HISS gives Ti2Rh4SiGe [Cmmm, #65] (remark: doubtful: the cell and its end members may not have kept one structure) an E_mix (ref. TiRh2Si and TiRh2Ge, both I4/mmm) of 1.592 meV atom⁻¹.